Calculated properties

compound  symmetry  case  functional  remark  result
cubic Rh6 Sb1 Sn1  No. 225  neutral Rh monovacancy, relative to the pure elements, supercell of 32 atoms  r²SCAN  -  defect formation energy 1.45 eV
monoclinic Ga1 Mg1 N3 Sn1  No. 9  neutral Ga monovacancy, relative to the pure elements, supercell of 36 atoms  HSE06  -  defect formation energy 7.86 eV
La6Pd12PtZn4  Amm2  middle pair  r²SCAN  -  N(E) within ~0.4 eV of E_F 0.382 states/eV per atom; pair interaction energy E_int (negative values indicate attraction) 0.603 eV
tetragonal As2 Co1 La1  No. 129  neutral Co monovacancy, 32-site supercell  PBEsol+DMFT  -  maximum PM-phase persistent d-shell moment 0.512 Bohr magnetons; maximum equal-time d-shell moment 1.482 Bohr magnetons
tetragonal Mo1 Pt5 V4  No. 123  -  MACE-MPA-0 (machine-learned potential)  -  K_0 249 GPa
monoclinic Cu5 V1  No. 10  -  PBEsol  -  N(E) within ~0.4 eV of E_F 0.731 states/eV per atom; spin polarization ratio near the Fermi energy 24.40 %; largest local magnetic moment (spin contribution) 1.632 Bohr magnetons
SrCa5Ga4P8  C2  -  MACE-MPA-0+D3(BJ) (machine-learned potential)  -  K_0 60 GPa
tetragonal Cu3 Sc2  No. 139  -  HISS  -  N(E) within ~0.4 eV of E_F 0.426 states/eV per atom
Ni3Fe4Cu  Cmmm  -  PET-OMat-S (machine-learned potential)  -  K_0 171 GPa
Y2InSn2  P4/mbm  -  r²SCAN  -  N(E) within ~0.4 eV of E_F 0.461 states/eV per atom
VTeI  P21/m  -  HSE06+D3  -  total magnetic moment per atom 0.67 μB/atom
monoclinic Al1 Ga5 In1 Sb7  No. 8  -  PBE0-1/3  -  calculated largest gap near E_F 1.759 eV; calculated energy gap between occupied and unoccupied states 1.759 eV
trigonal Mo1 N2 Ta3  No. 156  S-on-N substitution (next to 6 Ta), substituted fraction x = 1/8  r²SCAN  -  unit-cell parameter a 3.105 Å; c-axis lattice parameter 9.730 Å; average bond length at the dopant site (6 nearest neighbors) 2.350 Å; per-atom volume change ΔV/V_0 3.435 %
trigonal Br6 Ge1 Sc1 Tl1  No. 149  (11-20) surface, 14.0 Å thick film  TM  doubtful: it includes the strain energy of another functional's geometry  γ_surf 0.19 J/m^2
tetragonal C2 Eu1  No. 139  -  SCAN+rVV10  -  N(E) within ~0.2 eV of E_F 1.617 states/eV per atom; average Fermi velocity 0.886 10⁵ m/s; spin polarization ratio near the Fermi energy 93.38 %; largest local magnetic moment (spin contribution) 6.445 Bohr magnetons
orthorhombic Pt2 Si3 Ta1  No. 26  (110) surface, 10.0 Å thick film  r2SCAN+SOC  -  N(E) within ~0.2 eV of E_F 0.379 states/eV per atom